Computed values

| Formula | Case | Theory | Remark | Result |
|---|---|---|---|---|
| thallium-doped Si₃Ge (P-4m2) with [Tl_Ge] = 1.5×10²¹ cm⁻³ (12.5% of that sublattice) | ordered alloy, periodically repeated neutral dopants, lattice constants fixed at the undoped r2SCAN values, no SOC | LAK on r²SCAN geometries | not checked against measurements | hole Fermi energy (E_v − E_F) with the acceptors replaced by host atoms and their holes compensated by jellium 0.420 eV |
| InSb (F-43m) with Be on 3.12% of the In sites (4.5×10²⁰ cm⁻³) | periodic array of neutral dopants, at the undoped r2SCAN+rVV10 lattice, no spin-orbit coupling | r2SCAN | not checked against measurements | energy of the VBM above the Fermi level for the undoped host at the same hole concentration, assuming rigid bands 0.200 eV; density of states at E_F with the host bands unperturbed and E_F shifted to give the same hole concentration 3.6e+21 per eV per cm³ |
| InAs (space group F-43m) doped with 5.6×10²⁰ cm⁻³ Mn occupying 3.12% of the In sublattice | neutral dopants in a periodic supercell, lattice constants fixed at the undoped r2SCAN+rVV10 values, without SOC | TASK on r²SCAN geometries | not checked against measurements | energy difference between the valence band edge and the Fermi level (E_v − E_F) 0.143 eV; depth of the Fermi level below the CBM 0.860 eV |
| AlSb (space group F-43m) doped with 5.4×10²⁰ cm⁻³ Ge occupying 3.12% of the Sb sublattice | neutral dopants in a periodic supercell, lattice constants fixed at the undoped r2SCAN+rVV10 values, without SOC | r2SCAN | not checked against measurements | energy of the VBM above the Fermi level for the undoped host at the same hole concentration, assuming rigid bands 0.174 eV; density of states at E_F with the host bands unperturbed and E_F shifted to give the same hole concentration 4.7e+21 per eV per cm³ |
| zinc-doped germanium (Fd-3m) with a substitutional dopant concentration of 6.8×10²⁰ cm⁻³ (1.56 at.%) | periodic charge-neutral doping, pristine r2SCAN lattice constants, SOC not included, using the L-valley conduction band edge | r2SCAN | not checked against measurements | energy of the VBM above the Fermi level for the undoped host at the same hole concentration, assuming rigid bands 0.495 eV; density of states at E_F with the host bands unperturbed and E_F shifted to give the same hole concentration 4.8e+21 per eV per cm³ |
| cadmium-doped germanium (Fd-3m) with a substitutional dopant concentration of 6.8×10²⁰ cm⁻³ (1.56 at.%) | periodic charge-neutral doping, pristine r2SCAN lattice constants, SOC not included, using the L-valley conduction band edge | TASK on r²SCAN geometries | not checked against measurements | energy of the VBM above the Fermi level for the undoped host at the same hole concentration, assuming rigid bands 0.543 eV; density of states at E_F with the host bands unperturbed and E_F shifted to give the same hole concentration 4.4e+21 per eV per cm³ |
| GaAlAs2 (P-4m2) with Si on 6.25% of the As sites (1.4×10²¹ cm⁻³) | ordered alloy, periodic array of neutral dopants, at the undoped r2SCAN lattice, no spin-orbit coupling | TASK on r²SCAN geometries | not checked against measurements | hole Fermi energy (E_v − E_F) with the acceptors replaced by host atoms and their holes compensated by jellium 0.294 eV |
| SiGe (space group F-43m) doped with 7.3×10²⁰ cm⁻³ Be occupying 3.12% of the Si sublattice | ordered alloy, periodically repeated neutral dopants, lattice constants fixed at the undoped r2SCAN values, no SOC | TASK on r²SCAN geometries | not checked against measurements | energy of the VBM above the Fermi level for the undoped host at the same hole concentration, assuming rigid bands 0.501 eV; density of states at E_F with the host bands unperturbed and E_F shifted to give the same hole concentration 5e+21 per eV per cm³ |